First-principles data

With PBEsol ΔSCF on r²SCAN+rVV10 geometries, we obtain for a Cl atom (bonded to 3 W of the surface; one of 4 alike) of reacted SnCl4 (split into Sn (on W) and 4 × Cl (on W)) on W(110) (clean surface) (coverage 0.88 per nm²) (remark: not checked against measurements; other products may be lower) a Cl 2p3/2 binding energy shift relative to Cl bonded to Sn in gas-phase SnCl4 (work function of the adsorbate-free surface added) of -1.71 eV. With TASK on r²SCAN geometries, we obtain for Ti_Zn-doped Zn2SnO4 (P4122) at 3.12% Zn-site occupancy, 7.7×10²⁰ cm⁻³ (periodic array of neutral dopants, site beside 6 O, at the undoped r2SCAN lattice, no spin-orbit coupling) (remark: not checked against measurements) a Fermi energy measured from the bottom of the conduction band of 0.887 eV. Calculations on a surface Zr atom (bonded to 6 O, and to O of the adsorbate; 1.3 Å below the adsorbate-free surface's top heavy atom) beside intact adsorbed H2O2 on clean monoclinic ZrO2(-111) surface (coverage 0.75 per nm²) with r²SCAN ΔSCF on r²SCAN+rVV10 geometries (remark: its lab check passed, but had no case like this; at best metastable, as a reacted form is lower; less sure for a transition metal in a compound) yield a Zr 3d5/2 core-level shift with respect to the substrate line of 0.00 eV, an initial-state contribution to the Zr 3d5/2 core-level shift relative to the substrate peak of -0.08 eV and a final-state component of the Zr 3d5/2 CLS (referenced to the substrate line) of 0.08 eV. Calculations on a ferroelectric o-phase (Pca21) Hf0.5Zr0.5O2 (001) layer between two grounded Nb (110) contacts (8 cation planes thick, ordered alloy, bcc Nb strained to fit the film, abrupt single-domain model, polarization counted from cubic fluorite, polarized from bottom to top, with one O moved from the film's outermost layer into the electrode at the top interface, one per 79 Å², neutral cell, planes counted from the interface that the polarization points away from) with r²SCAN+rVV10 (remark: not checked against measurements) yield a defect-induced band shift in cation layer 1 with respect to the Fermi level of 0.01 eV, a defect-induced band shift in cation layer 2 with respect to the Fermi level of 0.00 eV, a defect-induced band shift in cation layer 3 with respect to the Fermi level of 0.00 eV, a defect-induced band shift in cation layer 4 with respect to the Fermi level of 0.00 eV, a defect-induced band shift in cation layer 5 with respect to the Fermi level of -0.01 eV and a defect-induced band shift in cation layer 6 with respect to the Fermi level of -0.01 eV.